We ran OFR2 on an In atom occupying a Cr lattice site (In_Cr) (site 1 of 2) in Cr3C2 (space group Cmcm) (1 in 18) (remark: doubtful: it includes the strain energy of another functional's geometry) and found that its ΔE_sub is 4.36 eV.
We ran PBEsol on VIr2Te4Se2 (space group Cm) and found that its density of states N(E) averaged over approximately EF ± 0.4 eV is 0.518 states/eV per atom, its spin polarization near EF is 26.51 %, its largest atomic spin magnetic moment is 1.321 μB and its excess enthalpy over a mechanical mixture of C2/m VIr2Te6 and C2/m VIr2Se6 is 32.44 meV atom⁻¹.